InAlPAs [R3m], -1% biaxial strain in the (0001) plane by LDA -> reciprocal of the direction-averaged inverse hole effective mass 0.157 mₑ, total energy per atom referenced to zero strain 2.234 meV per atom, direction-averaged in-plane stress σip (positive for tension) -1.542 GPa